Calculated properties

| Formula | Symmetry | Theory | Volume [Å³/atom] |
|---|---|---|---|
| MgCd3SeTe3 | Cm | MACE-MPA-0+D3(BJ) (machine-learned potential) | 33.0 |
| Ba2CuAgCd2S5 | Cm | SG4 | 22.5 |